Calculated properties

| compound | system | functional | remark | enthalpy of mixing from the two-dimensional end members GaTe and InTe of the same structure type [meV/atom] |
|---|---|---|---|---|
| InGa2Te3 | sheet | PBE | doubtful: it includes the strain energy of another functional's geometry | 7.055 |